[PBEsol on HSE06 geometries] rutile SnO2 (space group P42/mnm), Al on Sn's site next to In on Sn's site, charge -1, spin 1/2, about Cs symmetry, nucleus: Sn with 6 O at 2.02 to 2.11 Å, 3.72 Å from the atom with the most spin (remark: the isotropic part lacks core polarization): ¹¹⁹Sn isotropic hyperfine parameter = 35.2 MHz, axial component b of the tin-119 hyperfine tensor (A∥ = A_iso + 2b) = -0.33 MHz
[r2SCAN on HSE06 geometries] beta-gallium oxide, Sn(Ga)-C(O) complex, charge 0, spin 1/2, on the Ga site with 6 O at a mean 2.00 Å and the O site with 3 Ga at a mean 1.87 Å, about Cs symmetry, nucleus: Sn with 1 C at 2.01 Å and 5 O at 2.05 to 2.18 Å, part of the defect, 2.01 Å from the atom with the most spin (remark: this charge is never the stable one; the isotropic part lacks core polarization): ¹¹⁹Sn isotropic hyperfine parameter = 777 MHz, axial component b of the tin-119 hyperfine tensor (A∥ = A_iso + 2b) = -21.6 MHz
[r2SCAN on HSE06 geometries] cubic diamond (carbon), V(C)-Sn(C) complex, charge 0, spin 1, about D3d symmetry, nucleus: Sn with 6 C at 2.09 Å, part of the defect, 2.09 Å from the atom with the most spin (remark: the isotropic part lacks core polarization): ¹¹⁹Sn isotropic hyperfine parameter = 1116 MHz, axial component b of the tin-119 hyperfine tensor (A∥ = A_iso + 2b) = -13.2 MHz
[r2SCAN on HSE06 geometries] silicon (Si), Sn(Si)-Au(Si) complex, charge 0, spin 1/2, about Cs symmetry, nucleus: Sn with 3 Si at 2.54 to 2.55 Å and 1 Au at 2.67 Å, part of the defect, 3.83 Å from the atom with the most spin (remark: the isotropic part lacks core polarization): ¹¹⁹Sn isotropic hyperfine parameter = 59.6 MHz, axial component b of the tin-119 hyperfine tensor (A∥ = A_iso + 2b) = 10.3 MHz
[DD-PBE0 on HSE06 geometries] monoclinic hafnium oxide (space group P21/c), Sn(Hf)-N(O) complex, charge 0, spin 1/2, on the O site with 3 Hf at a mean 2.08 Å, about C1 symmetry, nucleus: Sn with 5 O at 2.03 to 2.15 Å and 1 N at 2.06 Å, part of the defect, 2.06 Å from the atom with the most spin (remark: this charge is never the stable one; the isotropic part lacks core polarization): ¹¹⁹Sn isotropic hyperfine parameter = 472 MHz, axial component b of the tin-119 hyperfine tensor (A∥ = A_iso + 2b) = 9.87 MHz